DFT results

r2SCAN+rVV10 gives Ag3OsBr2Cl6 (C2/m) a heat of formation of -0.61 eV per atom.